Crystal; Symmetry; Theory; Remark; Top optical phonon [cm⁻¹]
PbHgZn3S5; No. 160; SevenNet-l3i5+D3(BJ) (machine-learned potential); without LO-TO splitting; 320